amorphous In-Ga-Zn oxide (In:Ga:Zn = 2:1:3), O atom (bonded to 2 In and 1 Zn; 3.24 Å from the defect) at an O vacancy holding one H (charge -1; as H on metal; the missing O was bonded to 3 In; nearest metals In at 2.1 Å, In at 2.6 Å, In at 2.6 Å, Ga at 2.6 Å and Ga at 3.1 Å) | HSE06 on r²SCAN geometries (remark: such values missed their lab check; a learned potential made the glass; the structure isn't a minimum in HSE06; it may ionize in a larger cell; metals trap two of the electrons, and in HSE06 such forms are almost never as stable as charge +1) | electric quadrupole coupling constant C_Q of the O-17 nucleus: 4.52 MHz
alpha-Al<sub>2</sub>O<sub>3</sub> (R-3c), Y<sub>Al</sub>–F<sub>O</sub> pair, charge -1, atom: Al with 1 F at 1.72 Å and 5 O at 1.85 to 1.97 Å, 1.7 Å from the defect | HSE06 ΔSCF on r²SCAN geometries (remark: such values missed their lab check, which had only other elements) | Al 2p binding energy shift with respect to the pristine bulk: -0.35 eV
α-cristobalite SiO<sub>2</sub>(101) surface with a single-silanol density of 4.9 nm⁻², reaction O-Mo(NtBu)2(NMe2)* + H2O → O-Mo(NtBu)(NHtBu)(NMe2)(OH)* (addition across a double bond; following O-H* + Mo(NtBu)2(NMe2)2 → O-Mo(NtBu)2(NMe2)* + HNMe2; the grafted Mo is bonded to one O of the surface), 1.63 nm² surface cell | transition-state theory on rev-vdW-DF2//r²SCAN+rVV10 (remark: not checked against measurements) | log10[k(300 °C)/s⁻¹], starting from the adsorbed state: 8.7 | log10[k(400 °C)/s⁻¹], starting from the adsorbed state: 9.3
TiSi<sub>2</sub> (Fddd), Cd impurity, chemical potentials bounded by the elemental phases or spontaneous vacancy formation, competing compounds not considered | PBEsol on r²SCAN geometries (remark: not checked against measurements) | equilibrium interstitial diffusion activation energy Q in the Ti-rich limit, measured from its lowest-energy site: 3.93 eV | equilibrium interstitial diffusion activation energy Q in the Si-rich limit, measured from its lowest-energy site: 3.31 eV
Al(CH3CH(CH2)CH3)2 adsorbed on Al-terminated NiAl(100) | optB88-vdW//rev-vdW-DF2 (remark: the same calculation in rev-vdW-DF2 missed its lab check; some starts fell apart, so it may be short-lived) | formation energy referenced to solid Al and gas-phase CH<sub>4</sub> and H<sub>2</sub>: 3.33 eV
SiC (P6<sub>3</sub>mc), mode I cleavage on (0001), 6H crystal split into Si- and C-terminated halves between atomic planes separated by 1.89 Å | PBEsol on rescaled r²SCAN geometries (remark: not checked against measurements; may depend on the slab's thickness) | relaxed cleavage energy (sum over both faces, 1×1 cell): 7.38 J/m2 | rigid W<sub>sep</sub> (both faces together, unrelaxed): 7.88 J/m2
indium zinc oxide (amorphous, 1 In per 5 Zn), Zn atom (bonded to 4 O; 3.52 Å from the defect) at an O vacancy holding two H (charge 0; as two H on metals; the missing O was bonded to 2 In and 2 Zn; nearest metals Zn at 2.1 Å, Zn at 2.1 Å, In at 2.2 Å, In at 2.8 Å and Zn at 3.2 Å) | r2SCAN meta-GGA (remark: not checked against measurements; a learned potential made the glass; with the core hole its sign may differ) | initial-state Zn 1s core-level binding energy shift relative to the Zn average in the defect-free film: -0.03 eV | initial-state zinc 1s core-electron binding energy minus that of the same atom without the defect: -0.21 eV
TiC (Fm-3m), W diffusing interstitially | PBEsol on r²SCAN geometries (remark: not checked against measurements) | E<sub>m</sub> (3D): 2.13 eV | ΔE (true interstitial − most stable form, on a host atom's site): 1.85 eV
non-crystalline In–Ga–Zn oxide with [In]:[Ga]:[Zn] = 1:4:1, O atom (neighbours Ga at 1.90 Å (which has 4 O), Zn at 1.99 Å (5 O), Ga at 2.00 Å (3 O); 2.53 Å from the defect) at an O vacancy (charge 0; the missing O was bonded to 3 Ga; nearest metals Ga at 2.2 Å, Ga at 2.3 Å, Ga at 2.3 Å, Zn at 2.8 Å and Ga at 3.1 Å), broadened by 1 eV, energy scale aligned to the experimental peak of ZnO | r²SCAN with a full core hole (remark: such values missed their lab check; a learned potential made the glass; includes a lasting rearrangement of the glass) | onset energy of the oxygen K-edge NEXAFS spectrum at the 0.25 Mb level: 531.67 eV | spectral centroid E<sub>c</sub> of the oxygen K-edge absorption in the range 528 to 548 eV: 538.42 eV | E<sub>peak</sub> (O K-edge XAS, peak 1 of 3): 533.3 eV | position of the 2nd of 3 oxygen K-edge absorption peaks: 535.4 eV | O K-edge XANES peak position (peak 3 of 3): 539.0 eV
an N vacancy near the interface of HfO2 on GaN(0001), 1.5 Å into the GaN from interface 1, the Ga face, (0001), of GaN against HfO2, at a site bonded to 4 Ga, Fermi level at the VBM of GaN, against N2 molecules | HISS (remark: one site in one model; the defect moves or rebonds away from this site; includes a wider rearrangement of the stack; not converged with the cell's size; not checked against measurements) | E<sub>f</sub> (q = +3): -4.87 eV
clean Cu(100), ordered monolayer of the carboxylic acid C7HF5O2 (R-COOH → RCOO* + ½ H2, R = pentafluorophenyl), 3.16 molecules/nm², 2 per cell | rev-vdW-DF2 | average number of bonds between adsorbate and surface, N<sub>b</sub>: 3 per molecule | average length of the bonds between the molecule's oxygen and surface copper: 2.07 Å
IrSi (Pnma), Ca diffusion via vacancies, replacing silicon, paired with a silicon vacancy, b the shortest and c the longest axis | r2SCAN meta-GGA (remark: not checked against measurements; may not be converged with the cell's size; the host rearranges differently round the pair and the lone vacancy) | solute–vacancy binding enthalpy at 0 K (positive when the pair is bound): 1.75 eV